First-principles data

formula & symmetry & theory & E_f [eV per atom] \\
\hline
Li2TlVO4 & I-42m & r²SCAN+rVV10 & -2.2 \\